crystal, symmetry, system, functional, remark, result
wurtzite aluminum nitride, -, "C(N)–Ti(Al) pair, charge -1, spin 1/2, about Cs symmetry, nucleus: Al with 4 N at 1.87 to 1.90 Å, 3.03 Å from the atom with the most spin, mean of 2 alike", DD-PBE0 on HSE06 geometries, -, quadrupole coupling eQVzz/h of ²⁷Al 1.38 MHz; net spin on the atom (in its Voronoi cell) 0.004 electrons
trigonal V2N (divanadium nitride), "P-31m, #162", "molybdenum diffusion via vacancies, replacing vanadium, with a vanadium-site vacancy as its partner", RPBE on r2SCAN geometries, not checked against measurements, solute-vacancy binding energy (positive if they attract) 0.21 eV
unpassivated clean InAs(110) surface, -, "reaction Bi(CH3)3(g) → Bi(CH3)2* + CH3* (dissociative adsorption; Bi(CH3)2 goes to the As atom and CH3 to the In atom) at two bonded surface atoms (bare In and bare As), surface supercell of 1.57 nm²", rev-vdW-DF2//r2SCAN+rVV10, r2SCAN+rVV10 missed its lab check on barriers; a higher saddle may lie on the way; a lower path may exist, activation barrier (from the adsorbed state) 1.33 eV; transition-state energy (relative to the separated reactants) 0.65 eV; reverse barrier 1.67 eV; overall barrier (largest rise from any state to a later one) 1.33 eV
the reaction 3 NiCp(NO)(g) + AlCl3(g) → Ni3Al(s) + 6 C2H2(g) + 3 CO(g) + 3/2 N2(g) + 3 HCl(g), -, -, rev-vdW-DF2, "this method missed its lab check, putting depositions too far uphill", electronic reaction energy 11.49 eV; reaction free energy with each gas at 1 bar (200 °C) 3.33 eV; reaction free energy with each gas at 1 bar (300 °C) 1.83 eV; reaction free energy with each gas at 1 bar (400 °C) 0.32 eV
TS of the ligand exchange SiH2I2(g) + SnCl4(g) → SiHClI2(g) + SnHCl3(g), -, on the singlet potential energy surface, ωB97X-D3(BJ), -, Si-H distance (breaking bond) 1.63 Å; Si-H Mayer bond order (breaking bond) 0.49; Sn-Cl distance (breaking bond) 2.47 Å; Sn-Cl Mayer bond order (breaking bond) 0.59; Si-Cl distance (forming bond) 2.33 Å; Si-Cl Mayer bond order (forming bond) 0.66
reaction 1/2 Al(CH3CH(CH2)CH3)3(g) + IrCl(CO)3(g) → Ir(s) + 1/2 Al(CH3CH(CH2)CH3)Cl2(g) + CH3C(CH2)CH3(g) + 3 CO(g) + 1/2 H2(g), -, -, r2SCAN+rVV10//rev-vdW-DF2, "this method missed its lab check, putting depositions too far uphill", electronic reaction energy 1.66 eV; reaction free energy with each gas at 1 bar (200 °C) -1.01 eV; reaction free energy with each gas at 1 bar (300 °C) -1.50 eV; reaction free energy with each gas at 1 bar (400 °C) -1.99 eV
In-Zn-O in the amorphous phase (In:Zn at. ratio 5:1), -, "In atom (bonded to 6 O at 2.11 to 2.29 Å), sample 6, generated by quenching, no defect introduced", DFT (r2SCAN), "such values missed their lab check, which had only other elements; a learned potential made the glass", quadrupole coupling C_Q of ¹¹⁵In -191 MHz; field-gradient asymmetry η 0.30
reaction CoH(tmeda)Cl* + H* → Co(tmeda)Cl* + H2* on Co(0001), -, tmeda: tetramethylethylenediamine, RPBE//rev-vdW-DF2, this method puts whole depositions too far uphill; a pose with a barely broken bond is lower, reaction energy (each species adsorbed separately) 0.95 eV
zinc-blende AlAs, F-43m, "Al on As's site, net spin 0 μB at charge +4 and 1 μB at charge +3", hybrid DFT (HSE06), one charge is never the lowest (negative U); such energies were too low in their lab check, vertical emission energy if radiative (electron capture at charge +4) 1.42 eV; vertical photoionization energy (hole release from charge +4) 0.67 eV
"hydroxylated monoclinic HfO2(-111), with 2.3 terminal OH and 2.3 bridging OH per nm²", -, "reaction O-AlMe(OiPr)* + H2O → O-Al(OH)(OiPr)* + CH4 (co-reactant's ligand exchange; following O-H* + AlMe2(OiPr) → O-AlMe(OiPr)* + CH4; the grafted Al is bonded to one O and one OH of the surface), 1.31 nm² cell", transition-state theory on r2SCAN+rVV10, this method missed its lab check on barriers; a higher saddle may lie on the way; the barrier may be largely the molecule's release from another site, "log10 of the rate of crossing the barrier in s⁻¹ (from the gas at 1 Torr, per free site, 400 °C) -1.1; log10 of the rate constant of crossing the barrier in s⁻¹ (from the adsorbed state, 100 °C) -9.8; log10 of the rate constant of crossing the barrier in s⁻¹ (from the adsorbed state, 200 °C) -5.1; log10 of the rate constant of crossing the barrier in s⁻¹ (from the adsorbed state, 300 °C) -2.0; log10 of the rate constant of crossing the barrier in s⁻¹ (from the adsorbed state, 400 °C) 0.1"
theta-alumina, -, "Hf(Al)–Mg(Al) pair, charge -1, spin 1/2, on the Al site with 6 O at a mean 1.93 Å and the Al site with 6 O at a mean 1.93 Å, about C1 symmetry, nucleus: O with 2 Al at 1.75 to 1.82 Å and 1 Hf at 2.05 Å, 2.05 Å from the atom with the most spin", hybrid DFT (HSE06), -, net p spin on the atom (in its PAW sphere) 0.028 electrons
In-Zn-O in the amorphous phase (In:Zn at. ratio 1:1), -, "O atom (bonded to 2 In and 2 Zn; 3.54 Å from the defect) at an O vacancy with one H 2.0 Å away (charge -1; as H on metal; the missing O was bonded to 1 In and 3 Zn; the metals nearest to the vacant site are In at 1.6 Å, Zn at 1.9 Å, Zn at 2.1 Å, Zn at 2.6 Å and Zn at 3.3 Å)", DFT (r2SCAN), "not checked against measurements; a learned potential made the glass; it may ionize in a larger cell; metals trap two of the electrons, and in HSE06 such forms are almost never as stable as charge +1; without the cell's charged background, about 0.2 eV higher per unit of positive charge; with the core hole its sign may differ", initial-state O 1s binding-energy shift (relative to its element's mean in the defect-free film) -0.01 eV; initial-state O 1s binding-energy shift (relative to the same atom without the defect) -0.33 eV
diamond cubic silicon, "Fd-3m, #227", "Bi(Si)–Bi(Si) pair, spin-polarized, total moment 1 μB at charge state +1 and 0 μB at charge state 0", hybrid DFT (HSE06), one charge is never the lowest (negative U); it has rearranged away from the named sites; the pair isn't bound at some charges; one vibration describes it poorly; from an extrapolated curve; such values missed their lab check, "Huang Rhys factor (charge 0, from the geometry of charge +1) 43"
SiH2I2/Mo5Si3(110) (Si-terminated), -, -, optB88-vdW//rev-vdW-DF2, "the same calculation in rev-vdW-DF2 missed its lab check; some starts fell apart, so it may be short-lived", "adsorption energy (negative if bound) -1.99 eV; formation energy (against HI(g), SiH4(g) and H2(g)) -3.35 eV"
interstitial B in amorphous Pd80Si20, -, "starting positions at the largest voids, after relaxation, mean over sites", DFT (r2SCAN), not checked against measurements; a learned potential made the glass, solution energy (against bulk B) -0.21 eV; solution energy at the easiest hop's saddle (against bulk B) 0.35 eV
"thermal-mode ALD W on W(110) (precursor: WOF4, co-reactant: Zn(C2H5)2)", -, "doses: 10 Pa for 2 s then 100 Pa for 10 s, with 5 s purges", a mean-field microkinetic model on RPBE//rev-vdW-DF2 (worse than guessing on published processes), "this model missed its lab check; saturation is unsure, as dense layers rebuild the surface; no growth of W, with solid C favoured; that may be false, as this functional puts deposition too far uphill", net W growth per cycle (200 °C) 0.00 atoms/nm²; net W growth per cycle (300 °C) 0.00 atoms/nm²; net W growth per cycle (400 °C) 0.00 atoms/nm²